Computed values

1. orthorhombic GaMg₂SbN₄ [Pmn2₁], temperature: 300: DFT-r2SCAN lattice thermal conductivity in its best direction at 300 K by the Boltzmann equation in r2SCAN 75.78 W/(m K), mean lattice thermal conductivity with one isotope of each element at 300 K by the Boltzmann equation in r2SCAN 64.50 W/(m K), share of the heat-carrying phonons' scattering that is by four-phonon collisions at 300 K by the Boltzmann equation in r2SCAN 2.5 %, free path beyond which half of the heat is carried at 300 K by the Boltzmann equation in r2SCAN 313.9 nm, lattice thermal conductivity along a at 300 K by the Boltzmann equation in r2SCAN 75.78 W/(m K), lattice thermal conductivity along b at 300 K by the Boltzmann equation in r2SCAN 46.09 W/(m K)
2. rhombohedral ordered Ga₀.₅Al₁.₅O₃ [R3], temperature: 300, grain: 20: DFT-r2SCAN lattice thermal conductivity in its best direction at 300 K by the Boltzmann equation in r2SCAN 19.56 W/(m K), mean lattice thermal conductivity with one isotope of each element at 300 K by the Boltzmann equation in r2SCAN 18.70 W/(m K), share of the heat-carrying phonons' scattering that is by four-phonon collisions at 300 K by the Boltzmann equation in r2SCAN 2.8 %, free path beyond which half of the heat is carried at 300 K by the Boltzmann equation in r2SCAN 80.7 nm, lattice thermal conductivity along a at 300 K by the Boltzmann equation in r2SCAN 18.10 W/(m K), lattice thermal conductivity along b at 300 K by the Boltzmann equation in r2SCAN 18.10 W/(m K)
3. orthorhombic SnCs₂Te₄ [Pnma], temperature: 300: r2SCAN+rVV10 lattice thermal conductivity in its best direction at 300 K by the Boltzmann equation in r2SCAN 0.47 W/(m K), mean lattice thermal conductivity with one isotope of each element at 300 K by the Boltzmann equation in r2SCAN 0.39 W/(m K), share of the heat-carrying phonons' scattering that is by four-phonon collisions at 300 K by the Boltzmann equation in r2SCAN 11.0 %, free path beyond which half of the heat is carried at 300 K by the Boltzmann equation in r2SCAN 9.5 nm, lattice thermal conductivity along a at 300 K by the Boltzmann equation in r2SCAN 0.30 W/(m K), lattice thermal conductivity along b at 300 K by the Boltzmann equation in r2SCAN 0.47 W/(m K)
4. orthorhombic Sn₃ZrO₈ [Pmmm], temperature: 300: DFT-r2SCAN lattice thermal conductivity in its best direction at 300 K by the Boltzmann equation in r2SCAN 42.06 W/(m K), mean lattice thermal conductivity with one isotope of each element at 300 K by the Boltzmann equation in r2SCAN 32.99 W/(m K), share of the heat-carrying phonons' scattering that is by four-phonon collisions at 300 K by the Boltzmann equation in r2SCAN 4.0 %, free path beyond which half of the heat is carried at 300 K by the Boltzmann equation in r2SCAN 68.2 nm, lattice thermal conductivity along a at 300 K by the Boltzmann equation in r2SCAN 27.12 W/(m K), lattice thermal conductivity along b at 300 K by the Boltzmann equation in r2SCAN 26.21 W/(m K)
5. Cu7AgP16 [P1], temperature: 300: DFT-r2SCAN lattice thermal conductivity in its best direction at 300 K by the Boltzmann equation in r2SCAN 0.93 W/(m K), mean lattice thermal conductivity with one isotope of each element at 300 K by the Boltzmann equation in r2SCAN 0.73 W/(m K), share of the heat-carrying phonons' scattering that is by four-phonon collisions at 300 K by the Boltzmann equation in r2SCAN 21.0 %, free path beyond which half of the heat is carried at 300 K by the Boltzmann equation in r2SCAN 7.1 nm, lattice thermal conductivity along a at 300 K by the Boltzmann equation in r2SCAN 0.67 W/(m K), lattice thermal conductivity along b at 300 K by the Boltzmann equation in r2SCAN 0.65 W/(m K)
6. tetragonal platinum(II) sulfide (PtS) [P4₂/m]: DFT-r2SCAN lattice thermal conductivity in its best direction at 300 K by the Boltzmann equation in r2SCAN 32.77 W/(m K), rise in the lattice thermal conductivity in r2SCAN at 300 K with one isotope of each element 8.1 %
7. MgBe2Sc2Ti2O10 [P21/c], temperature: 300: DFT-r2SCAN lattice thermal conductivity in its best direction at 300 K by the Boltzmann equation in r2SCAN 9.44 W/(m K), mean lattice thermal conductivity with one isotope of each element at 300 K by the Boltzmann equation in r2SCAN 8.57 W/(m K), share of the heat-carrying phonons' scattering that is by four-phonon collisions at 300 K by the Boltzmann equation in r2SCAN 3.6 %, free path beyond which half of the heat is carried at 300 K by the Boltzmann equation in r2SCAN 53.7 nm, lattice thermal conductivity along a at 300 K by the Boltzmann equation in r2SCAN 8.53 W/(m K), lattice thermal conductivity along b at 300 K by the Boltzmann equation in r2SCAN 9.44 W/(m K)
8. Be2SiO4 [I-42d], temperature: 300: DFT-r2SCAN lattice thermal conductivity in its best direction at 300 K by the Boltzmann equation in r2SCAN 86.18 W/(m K), mean lattice thermal conductivity with one isotope of each element at 300 K by the Boltzmann equation in r2SCAN 86.74 W/(m K), share of the heat-carrying phonons' scattering that is by four-phonon collisions at 300 K by the Boltzmann equation in r2SCAN 2.0 %, free path beyond which half of the heat is carried at 300 K by the Boltzmann equation in r2SCAN 124.4 nm, lattice thermal conductivity along a at 300 K by the Boltzmann equation in r2SCAN 86.18 W/(m K), lattice thermal conductivity along b at 300 K by the Boltzmann equation in r2SCAN 86.18 W/(m K)
9. hexagonal boron phosphide (BP) [P6₃mc], temperature: 300: r2SCAN+rVV10 lattice thermal conductivity in its best direction at 300 K by the Boltzmann equation in r2SCAN 404.09 W/(m K), mean lattice thermal conductivity with one isotope of each element at 300 K by the Boltzmann equation in r2SCAN 404.89 W/(m K), share of the heat-carrying phonons' scattering that is by four-phonon collisions at 300 K by the Boltzmann equation in r2SCAN 1.7 %, free path beyond which half of the heat is carried at 300 K by the Boltzmann equation in r2SCAN 623.0 nm, lattice thermal conductivity along a at 300 K by the Boltzmann equation in r2SCAN 404.09 W/(m K), lattice thermal conductivity along b at 300 K by the Boltzmann equation in r2SCAN 404.09 W/(m K) [measured: BP (cubic, F-43m): thermal conductivity = 500 W/(m K) (298 K)]
10. triclinic Pb₂UO₁₀P₂ [P1̄]: DFT-r2SCAN lattice thermal conductivity in its best direction at 300 K by the Boltzmann equation in r2SCAN 1.28 W/(m K)
11. half-Heusler HfIrSb [F-43m], temperature: 300: DFT-r2SCAN lattice thermal conductivity in its best direction at 300 K by the Boltzmann equation in r2SCAN 21.92 W/(m K), mean lattice thermal conductivity with one isotope of each element at 300 K by the Boltzmann equation in r2SCAN 22.41 W/(m K), share of the heat-carrying phonons' scattering that is by four-phonon collisions at 300 K by the Boltzmann equation in r2SCAN 7.1 %, free path beyond which half of the heat is carried at 300 K by the Boltzmann equation in r2SCAN 54.3 nm, lattice thermal conductivity along a at 300 K by the Boltzmann equation in r2SCAN 21.92 W/(m K), lattice thermal conductivity along b at 300 K by the Boltzmann equation in r2SCAN 21.92 W/(m K)
12. orthorhombic VCuLi₂Se₂S₂ [Cmm2], temperature: 300: DFT-r2SCAN lattice thermal conductivity in its best direction at 300 K by the Boltzmann equation in r2SCAN 9.74 W/(m K), mean lattice thermal conductivity with one isotope of each element at 300 K by the Boltzmann equation in r2SCAN 5.07 W/(m K), share of the heat-carrying phonons' scattering that is by four-phonon collisions at 300 K by the Boltzmann equation in r2SCAN 25.1 %, free path beyond which half of the heat is carried at 300 K by the Boltzmann equation in r2SCAN 58.4 nm, lattice thermal conductivity along a at 300 K by the Boltzmann equation in r2SCAN 2.82 W/(m K), lattice thermal conductivity along b at 300 K by the Boltzmann equation in r2SCAN 2.42 W/(m K)